Simulation summary

r2SCAN+rVV10 gives the reaction Ge-H* + MoF6 → Ge-F* + MoHF5 on hydrogen-passivated Si0.5Ge0.5(100)-(2×1) surface with a single H on every dimer atom (surface cell area 1.22 nm²) (remark: one random arrangement of the alloy) a Ge-F distance at the transition state (a bond that the reaction forms) of 2.14 Å, a Mo-H distance at the transition state (a bond that the reaction forms) of 1.79 Å, a Ge-H distance at the transition state (a bond that the reaction breaks) of 1.71 Å and a lower bound on the transition state's imaginary frequency of 96 cm-1.